Simulation summary

Calculations on the reaction Si-N + HCl → Si-Cl + H-N of one molecule with one Si-N bond in silicon-rich amorphous SiN:H network in which H makes up 13% of the atoms (Si52N56H16 cell) (at one 1.71 Å bond picked as typical, with the attacked Si bonded to 4 N, and the leaving N to 3 Si at angles of 105° and 117° to the bond, before the molecule comes) with r2SCAN+rVV10 (remark: the glass is a bond-switching model) yield a net Bader charge of the silicon atom under attack of 3.08 e and a leaving N Bader charge of -2.31 e. With DFT-HSE06, we obtain for Mn on Ga's site in β-Ga2O3 (C2/m) (octahedral Ga site, neutral, 4 unpaired electrons) an on-site force constant of Mn along the softest direction of 14.0 eV/Å², a middle eigenvalue of the on-site force-constant matrix of Mn of 23.3 eV/Å² and a largest eigenvalue of the on-site force-constant matrix of Mn of 23.9 eV/Å². Calculations on the band of the symmetric C-H stretch of CH3 bonded to C (one mode per cell) at the reacting site after the step O-H* + Si(nPr)Cl3 → O-Si(nPr)Cl2* + HCl on OH-terminated α-Al2O3(0001) with 15.3 bridging OH nm⁻² (1.4 nm² cell) with r2SCAN+rVV10 (remark: such values missed their lab check in r2SCAN+rVV10; the product may have lower forms) yield a harmonic vibrational wavenumber ν̃ of 2985 cm^-1, an anharmonic frequency (Morse estimate) of 2855 cm^-1 and a ν̃_harm with H replaced by ²H of 2145 cm^-1. With r2SCAN+rVV10 on rescaled r2SCAN geometries, we obtain for interstitial P in ZrSi2 (Cmcm) (another low site, P takes a site of Si and pushes that atom out, P next to 3 Si and 4 Zr, host Si displaced off the lattice sites, 0.36 Å from the nearest ideal Si site) (remark: not checked against measurements) an E − E_min, E_min being r2SCAN's most stable P site (3 Si and 4 Zr neighbours, host Si off its ideal sites), without zero-point correction of 0.08 eV. With DFT-PBEsol, we obtain for Pca2₁ Hf0.75Zr0.25O2 with 3.12% Ba on cation sites, compensated by vacancies on 1.56% of O sites (stress-free, one quasi-random Hf23Zr8BaO63 cell, uniform polarization reversal with oxygen crossing the cation planes, through Pbcm) (remark: not checked against measurements) a transition-state energy for polarization switching, relative to the initial polar state of 150.4 meV per formula unit, an energy offset of the reversed-polarization state from the starting state, without dopant migration of -0.8 meV per formula unit and a Ps = ΔP/2 along the c axis of 64.4 μC/cm². Calculations on a Co substitutional on Si (CoSi) in sinoite (disilicon dinitride oxide) (charge +1, spin 3, about C1 symmetry, nucleus: Co with 1 O at 1.74 Å and 3 N at 1.80 to 1.91 Å, part of the defect and with the most spin) with DFT-HSE06 yield a local spin population from Voronoi analysis of 3.095 electrons, a PAW-sphere s spin population of the atom of -0.004 electrons, a p-projected spin magnetization within the atom's PAW sphere of 0.079 electrons and a d-orbital spin population in the atom's PAW sphere of 2.968 electrons. With r2SCAN+rVV10, we obtain for the band of the rock of NH2 bonded to Al (mixed with the Al-N stretch of NH2 bonded to Al; the lower in wavenumber of 2 such; 2 modes per cell) at the reacting site before the step N-H* + N-Hf(NH2)3* → (N)2Hf(NH2)2* + NH3 (earlier: HfCl4 binds at N-H and loses Cl as HCl, then NH3 replaces the grafted group's Cl with NH2, releasing HCl (three times)) on (10-10) surface of AlN with one NH2 group bonded to each outermost aluminum and one hydrogen atom to each outermost nitrogen (0.9 nm² cell) a harmonic wave number of the lowest-energy mode in the band of 695 cm^-1 and an ω_harm (highest mode of the band) of 717 cm^-1. With PBEsol on HSE06 geometries, we obtain for a Li–O defect pair (LiGa–ON) in gallium mononitride (charge +1, spin 1, about C1 symmetry, nucleus: N with 3 Ga at 1.95 Å and 1 Li at 2.31 Å, with the most spin, mean of 2 alike) a ¹⁴N isotropic hyperfine coupling constant of 6.70 MHz, a ¹⁴N anisotropic hyperfine constant b (A∥ = a + 2b) of 9.97 MHz, an e²Qq/h (¹⁴N) of 1.42 MHz and a local spin population from Voronoi analysis of 0.461 electrons. With DD-r2SCAN, we obtain for a Cl substitutional on O (ClO) in cuprite red copper oxide (net spin 1 μB at charge 0 and 0 μB at charge -1, in a metastable form at charge 0) (remark: it has rearranged away from the named sites; one charge is never the lowest (negative U); such values missed their lab check) a Franck–Condon shift dFC in charge state 0, from the geometry of charge state -1 of 0.22 eV, a HR factor, q = 0, starting at the q = -1 geometry of 25, an effective mode energy in charge state 0, one-dimensional 0/-1 configuration coordinate of 7 meV, a Franck–Condon shift dFC in charge state -1, from the geometry of charge state 0 of 0.18 eV, a HR factor, q = -1, starting at the q = 0 geometry of 26 and an effective mode energy in charge state -1, one-dimensional 0/-1 configuration coordinate of 6 meV. With DD-RSH-CAM, we obtain for an Ag substitutional on Zr (AgZr) in monoclinic zirconium(IV) oxide a magnitude of the Ag displacement from its lattice site for defect charge +1 of 0.64 Å. Calculations on Ge on Al's site at the Sb core of the 90° Shockley partial in AlSb (F-43m) (Burgers vector 1/6⟨112⟩, line along ⟨110⟩, glide plane (111), core structure: glide set, with the double-period reconstruction, one defect per 17.5 Å of line) with dielectric-dependent r2SCAN hybrid on r2SCAN geometries (remark: the same calculation in r2SCAN missed its lab check in Si; includes the potential of a charged line, which depends on the cell) yield a binding energy to the dislocation (positive = attractive) for a mid-gap Fermi level, charge state -2 at the core and +1 in the bulk of 0.84 eV. Calculations on a Co substitutional on Ti (CoTi) in rutile (titanium(IV) oxide) (net spin 2 μB at charge +1 and 1 μB at charge 0) with DFT-r2SCAN (remark: one charge is never the lowest (negative U); the same atoms are lower as another defect; one charge would lose its carrier to a band; depends on the cell's size; the host also self-traps holes; such energies were too low in their lab check) yield a vertical photoionization energy for hole emission from charge state +1 of 0.57 eV. With DD-PBE0 on HSE06 geometries, we obtain for a Pd substitutional (PdC) in cubic diamond (carbon) (charge -1, spin 3/2, about Td symmetry, nucleus: C with 4 C at 1.54 to 1.56 Å, 2.96 Å from the atom with the most spin, mean of 12 alike) an isotropic ¹³C hyperfine coupling constant of 4.21 MHz, a dipolar part of the ¹³C hyperfine interaction, (A∥ − A_iso)/2 of -0.39 MHz and a local spin population from Voronoi analysis of 0.017 electrons. With ωB97M-V/SMD//B3LYP-D4, we obtain for the second intermediate in the aqueous cleavage of the Si-O bond of Si(OH)F2-OH by HF2⁻ (3 further explicit waters, etchant at 1 mol/L, associative path; at this point: adduct) a WBI of the Si–O bond to the leaving group of 0.79 and an IAO charge q(O) of the leaving atom of -0.95 e. With optB88-vdW//rev-vdW-DF2, we obtain for CH3CH2OH adsorbed on Ru(0001) precovered with 2.5 acac per nm² (1.59 nm² cell, acac: acetylacetonate) (remark: the same calculation in rev-vdW-DF2 missed its lab check on clean surfaces) a ΔE_ads (negative for stable adsorption) of -1.04 eV. With LAK on r2SCAN geometries, we obtain for a Zn atom (bonded to 4 O at 1.94 to 2.10 Å) in amorphous GaZnO_x (Ga/Zn = 2/1) (defect-free, quenched sample 5) (remark: such values missed their lab check; a learned potential made the glass) a ⁶⁷Zn C_Q of 34.7 MHz. Calculations on nitrogen ingress at the Si/Ti-terminated (210) face of TiSi (axes b < c < a, 1.0 N atoms/nm², from its most stable site up to 2.15 Å deep to that 2.15 to 4.3 Å deep) with BEEF-vdW + harmonic transition-state theory on rescaled rev-vdW-DF2 geometries and vibrations (remark: not checked against measurements) yield a log10 k (k in s⁻¹) at 200 °C of -2.2, a log10 k (k in s⁻¹) at 300 °C of 0.4 and a log10 k (k in s⁻¹) at 400 °C of 2.3. Calculations on a Cl atom (in Cl4Ta; bonded to Ta; one of 2 alike) of the adsorbed product of the step TaCl5 → TaCl4* + Cl* on pristine Pt(111) (coverage 0.94 per nm²) with RPBE ΔSCF on r2SCAN+rVV10 geometries (remark: its lab check passed, but had no case like this; the program warned about the relaxation's electronic state; the product may have lower forms) yield an EB(Cl 2p3/2) (EF = 0, calibrated to one experimental line) of 198.05 eV. Calculations on an O atom (bonded to 1 In, 1 Ga and 1 Zn; 1.99 Å from the defect) at interstitial H (charge -1; as a hydroxyl; nearest metals Zn at 2.4 Å, Zn at 2.4 Å, Zn at 2.5 Å, Zn at 2.8 Å and In at 2.9 Å) in amorphous 1:1:2 indium-gallium-zinc oxide with DFT-r2SCAN (remark: not checked against measurements; a learned potential made the glass; it may ionize in a larger cell; metals trap two of the electrons, and in HSE06 such forms are almost never as stable as charge +1; includes a lasting rearrangement of the glass; without the cell's charged background, about 0.2 eV higher per unit of positive charge; with the core hole its sign may differ) yield an initial-state O 1s core-level shift (CLS) from the mean O binding energy in the defect-free film of -0.28 eV and an O 1s binding energy shift in the initial-state approximation, relative to the same atom without the defect of -0.05 eV. With r2SCAN+rVV10, we obtain for the ligand transfer F* + SOCl2 → Cl* + SOFCl, which hands Cl to a top Si atom (originally bonded to 3 N and 1 F) on β-Si3N4(0001) with 6.0 F and 6.0 NH per nm² (1.50 nm² cell) an interatomic Cl-Si distance in the activated complex (bond made by the reaction) of 2.38 Å, an interatomic S-F distance in the activated complex (bond made by the reaction) of 1.84 Å, a sulfur-chlorine distance in the transition-state geometry, for the bond that breaks of 2.54 Å, a fluorine-silicon distance in the transition-state geometry, for the bond that breaks of 2.11 Å and a lower bound on the imaginary frequency of the first-order saddle point of 189 cm^-1. Calculations on gaseous GeH2Cl2 (name: dichlorogermane) with binary-encounter-Bethe (BEB) theory on G0W0 levels//ωB97X-D3(BJ) (remark: this method missed its lab check) yield a peak total electron-impact ionisation cross-section of 10.9 Å². Calculations on S on O's site next to interstitial Cu in monoclinic HfO2 (P21/c) (charge -1, on the O site with 3 Hf at 2.04 to 2.14 Å, atom: Hf with 6 O at 2.13 to 2.36 Å, 1 S at 2.38 Å and 1 Cu at 2.65 Å, 2.2 Å from the defect) with r2SCAN ΔSCF (remark: such values missed their lab check, which had only other elements; the frozen core may make Hf's shifts 10 to 20% too large) yield an EB(Hf 4f) − EB(Hf 4f, perfect crystal) of -1.41 eV, an initial-state term of ΔEB(Hf 4f) (defective minus perfect crystal) of -0.80 eV and a core-hole screening component of the hafnium 4f XPS chemical shift vs. the defect-free crystal of -0.61 eV. Calculations on single-layer α-In2Se3-structured AlInS3 with atomic planes S/Al/S/In/S from the bottom up (the polar form is the one with its fourfold metal below, in a form that is polar, but stacked as AbBaC, on its own relaxed lattice) with DFT (LDA) (remark: not checked against measurements) yield a total energy minus that of the polar structure of -6.27 meV per 5-atom cell. Calculations on CH on Se's site in free-standing monolayer 1T-SnSe2 with DFT-HSE06 (remark: one charge is never the lowest in HSE06 (negative U); such values missed their lab check) yield a transition level ε(+/0) measured from the VBM of 1.17 eV, a transition level ε(+/0) measured down from the CBM of 0.35 eV, an absolute (+1/0) transition level (vacuum level = 0) of -5.41 eV, a transition level ε(0/-) measured from the VBM of 0.49 eV, a transition level ε(0/-) measured down from the CBM of 1.03 eV and an absolute (0/-1) transition level (vacuum level = 0) of -6.08 eV. Calculations on the band of the Mo-O stretch of O bonded to Mo and Si (mixed with the Si-O stretch of O bonded to Mo and Si; one mode per cell) at the reacting site before the step O-MoCl4* + SiH4 → O-MoHCl3* + SiH3Cl (earlier: MoCl5 binds at O-H and loses Cl as HCl) on hydroxylated α-cristobalite SiO2(101) (single silanols, 4.9 OH/nm²) (1.6 nm² cell) with r2SCAN+rVV10 (remark: not checked against measurements) yield an IR intensity per cell with the field normal to the surface of 350 km/mol. With CCSD(T)//ωB97X-D3(BJ), we obtain for the gas-phase ion-pair formation e⁻ + GeMe3(NSi2H6) → GeMe2(NSi2H6)⁺ + CH3⁻ + e⁻ (remark: not checked against measurements) a thermodynamic threshold (T = 0 K) of 9.48 eV. With ωB97X-D3(BJ), we obtain for the product complex of the gas-phase abstraction MoH2Cp2 + F → MoHCp2 + HF (doublet) a ΔS(298 K, 1 bar) relative to separated reactants of -96.1 J/(mol K), a Hirshfeld group charge Q of the atoms originating from the first reactant of 0.26 e and a net unpaired spin population on the atoms from the first reactant of 1.00. Calculations on In interstitial migration in CNTi2 (I41/amd, no. 141) (an ordered alloy) with optB86b-vdW on r2SCAN geometries (remark: not checked against measurements) yield an activation energy for migration in the [100] direction of 2.12 eV, a migration barrier within the (001) plane of 2.32 eV, a migration energy for three-dimensional diffusion of 2.53 eV, a highest saddle-point energy along the In diffusion path relative to bulk In of 14.42 eV, a ΔE (true interstitial − most stable form, on a host atom's site) of 1.57 eV and a migration barrier for purely interstitial diffusion, without occupying a host lattice site of 0.56 eV. Calculations on the aqueous conversion of [Zn(C6H18N4)(H2O)2]²⁺ (distorted octahedral, singlet, ligand bound by 4 amine N) to [Zn(C6H18N4)]²⁺ (tetrahedral, singlet, ligand bound by 4 amine N) (balanced by liquid water; ligand, in any protonation state: triethylenetetramine) with LC-ωPBE-D3(BJ)/SMD//B3LYP-D4 with no outer waters (remark: not checked against measurements) yield a standard Gibbs free energy change at 25 °C of -10.0 kJ/mol. Calculations on N on Se's site next to a vacancy of Se in zinc-blende ZnSe (F-43m) (charge +1, atom: Se with 4 Zn at 2.37 to 2.50 Å, 4.0 Å from the defect) with r2SCAN ΔSCF (remark: such values missed their lab check, which had only other elements) yield an EB(Se 3d) − EB(Se 3d, perfect crystal) of 0.53 eV, an initial-state term of ΔEB(Se 3d) (defective minus perfect crystal) of 0.52 eV and a core-hole screening component of the selenium 3d XPS chemical shift vs. the defect-free crystal of 0.01 eV. Calculations on Rh(CH2CHCH2)(CO)2(g) + 3 O2(g) = Rh(s) + 3 CO2(g) + 2 CO(g) + (5/2) H2(g) with CCSD(T) with measured sublimation enthalpies yield a ΔHr at 298 K of -12.38 eV. With DFT-r2SCAN, we obtain for one Sb interstitial in phosphorus-doped silica glass with one P per eight Si (charge +1, mean over cells' lowest sites) (remark: the glass is a bond-switching model) a Sb Bader charge of 1.25 e and a total magnetic moment of 1.3 μ_B.